When the OCHNCHCO/Cu(111) adsorption system is calculated with rev-vdW-DF2 (remark: this method missed its lab check), the formation energy w.r.t. H2O(g) + CH4(g) + NH3(g) + H2(g) is 5.70 eV.

When interstitial H near the interface of amorphous Al2O3 on amorphous SiO2 (0.3 Å into the amorphous SiO2 from interface 2, bonded to 1 O at charge +1, bonded to 1 Al at charge -1, Fermi level at the VBM of amorphous Al2O3, against H2 molecules) is calculated with HISS (remark: one site in one model; a lower state of another sort isn't counted; the H stays a proton, with its electrons on the stack's own atoms; not checked against measurements), the E^f (q = 0) is 2.43 eV.

We ran optB88-vdW//rev-vdW-DF2 on Ni(dmap) adsorbed on Ni/Si-terminated NiSi(111) (dmap: 1-dimethylamino-2-propoxide) (remark: the same calculation in rev-vdW-DF2 missed its lab check) and found that its E_form (ref. Ni(s), CH4(g), H2O(g), NH3(g), H2(g)) is 1.40 eV.

When amorphous indium zinc oxide (1:3 In:Zn) with one O replaced by N (site: O, original neighbors: In 2.08 Å, In 2.11 Å, Zn 2.15 Å, In 2.35 Å, Fermi level: CBM, reference states: ½N2 and ½O2) is calculated with HSE06 (remark: a learned potential made the glass; not checked against measurements, and a related check on crystals missed; one site in one model), the defect formation energy E^f[X^q] for q = +1 is 3.90 eV and the defect formation energy E^f[X^q] for q = -1 is 4.05 eV.

When the RuF2/Ru(0001) adsorption system is calculated with r²SCAN+rVV10//rev-vdW-DF2 (remark: the same calculation in rev-vdW-DF2 missed its lab check), the ΔE_f (vs. Ru(s), HF(g), H2(g)) is 0.04 eV.

We ran rev-vdW-DF2 on Al(CH3)3Cl(ads) on IrAl(110) with Al/Ir termination (remark: this method missed its lab check) and found that its reaction energy to form it from solid aluminum and gaseous CH4, HCl and H2 is -0.34 eV.

When CH3C(N)N(ads) on CoAl(110) with Al/Co termination is calculated with r²SCAN+rVV10//rev-vdW-DF2 (remark: the same calculation in rev-vdW-DF2 missed its lab check; the slab's lower magnetic state isn't used), the formation energy referenced to gas-phase CH4, NH3 and H2 is 2.02 eV.

When Ta(NH2)I4 adsorbed on the N-terminated (10-11) surface of ε-TaN is calculated with RPBE//rev-vdW-DF2 (remark: the same calculation in rev-vdW-DF2 missed its lab check; some starts fell apart, so it may be short-lived), the reaction energy to form it from solid tantalum and gaseous HI, NH3 and H2 is -6.42 eV.

When CHCHCC* on Si-terminated PtSi(011) (setting with b < a < c) is calculated with optB88-vdW//rev-vdW-DF2 (remark: the same calculation in rev-vdW-DF2 missed its lab check), the formation energy (reference species: CH4(g), H2(g)) is 5.59 eV.

We ran rev-vdW-DF2 on CH2CCH adsorbed on Mo(321) (remark: this method missed its lab check) and found that its formation energy (reference species: CH4(g), H2(g)) is 1.66 eV.

We ran DD-PBE0 on Cl on O's site in amorphous In-Ga-Zn oxide (In:Ga:Zn = 1:3:2) (at an O site originally bonded to Ga at 1.82 Å, Zn at 1.99 Å, Zn at 2.00 Å, Zn at 2.02 Å, Fermi level at the conduction band minimum, against ½Cl2 and ½O2) (remark: a learned potential made the glass; not checked against measurements; one site in one model) and found that its defect formation energy E^f[X^q] for q = +1 is 3.05 eV.

When adsorbed CCC on Si-terminated tetragonal MoSi2(112) is calculated with rev-vdW-DF2 (remark: this method missed its lab check; the surface itself rearranges), the formation energy (reference species: CH4(g), H2(g)) is 5.19 eV.

We ran optB88-vdW//rev-vdW-DF2 on CH2CHC adsorbed on C49 TiSi2(021) with Si termination (a < c < b setting) (remark: the same calculation in rev-vdW-DF2 missed its lab check) and found that its formation energy (reference species: CH4(g), H2(g)) is 2.86 eV.

We ran HSE06 on substitutional F at the O site in a-InGaZnO with In:Ga:Zn = 1:1:2 (at an O site with original bond lengths of 1.88 and 1.88 Å (Zn–O) and 2.08 Å (In–O), E_F at the CBM, relative to ½F2 and ½O2) (remark: a learned potential made the glass; not checked against measurements; one site in one model; may include the glass's own relaxation) and found that its defect formation energy E^f[X^q] for q = +1 is -1.05 eV.

When chain-C6 adsorbed on Si-terminated tetragonal WSi2(112) (chain-C6: a chain of bare carbon atoms) is calculated with r²SCAN+rVV10//rev-vdW-DF2 (remark: the same calculation in rev-vdW-DF2 missed its lab check), the formation energy (reference species: CH4(g), H2(g)) is 10.99 eV.

When the RhO/Rh(111) adsorption system is calculated with r²SCAN+rVV10//rev-vdW-DF2 (remark: the same calculation in rev-vdW-DF2 missed its lab check; the slab's lower magnetic state isn't used), the ΔE_f (vs. Rh(s), H2O(g), H2(g)) is 2.07 eV.

We ran r2SCAN on interstitial F in amorphous In-Zn oxide (In:Zn = 1:1) (at a site where it rests at charge -1 as a fluoride ion, with F bonded to Zn at 2.00 Å, Zn at 2.11 Å, Zn at 2.27 Å, Fermi level at the conduction band minimum, against ½F2) (remark: a learned potential made the glass; not checked against measurements; one site in one model) and found that its defect formation energy E^f[X^q] for q = -1 is -2.54 eV.

We ran r2SCAN on F interstitial in amorphous In-Ga-Zn-O (In:Ga:Zn = 1:4:1) (averaged over sites, E_F = CBM, ½F2 reference) (remark: a learned potential made the glass; not checked against measurements) and found that its defect formation energy E^f[X^q] for q = -1 is -3.41 eV.

We ran r2SCAN on a vacancy of W in amorphous W4N (mean over sites) (remark: not checked against measurements; a learned potential made the glass; sites were chosen for an easy hop of the host's atom) and found that its ΔE_f relative to bulk tungsten is 2.40 eV.

When CH3CCHC(CH2)O_ad on the mixed Co–Si termination of CoSi(100) already covered by Si adatoms at an areal density of 15.4 nm⁻² (slab area 1.17 × 10⁻¹⁴ cm² per cell) is calculated with RPBE//rev-vdW-DF2 (remark: the same calculation in rev-vdW-DF2 missed its lab check on clean surfaces; the surface itself rearranges), the formation energy referenced to gas-phase CH4, H2O and H2 is 6.08 eV and the ΔΔE_ads vs. clean surface (positive = weaker binding) is -0.42 eV.

When F on O's site in amorphous In-Ga oxide (In:Ga = 2:1) (mean over sites, Fermi level at the conduction band minimum, against ½F2 and ½O2) is calculated with HSE06 (remark: a learned potential made the glass; not checked against measurements; some of its traps are shallow in r2SCAN, and may ionise in a larger cell), the defect formation energy E^f[X^q] for q = -1 is 1.22 eV.

We ran rev-vdW-DF2 on Mo(NH2)(ads) on β-Mo2N(001) (Mo/N-term.) (remark: this method missed its lab check) and found that its ΔE_f (vs. Mo(s), NH3(g), H2(g)) is 0.53 eV.

We ran HSE06 (relaxed in HSE06) on an interstitial O2 molecule in amorphous In-Ga-Zn oxide (In:Ga:Zn = 10:1:1) (at a site beside a void where it rests at charge 0 as a triplet O2 molecule, with O bonded to Zn at 2.49 Å, and O bonded to no metal, Fermi level at the conduction band minimum, against O2 gas) (remark: a learned potential made the glass; not checked against measurements, and a related check on crystals missed; without dispersion; one site in one model) and found that its defect formation energy E^f[X^q] for q = 0 is 1.02 eV.

When SiCl adsorbed on silicon-terminated CoSi2(111) after deposition of 16.1 at./nm² of silicon (slab area 1.12 × 10⁻¹⁴ cm² per cell) is calculated with optB88-vdW//rev-vdW-DF2 (remark: the same calculation in rev-vdW-DF2 missed its lab check on clean surfaces), the formation energy referenced to gas-phase SiH4, HCl and H2 is -0.78 eV and the ΔΔE_ads vs. clean surface (positive = weaker binding) is 0.50 eV.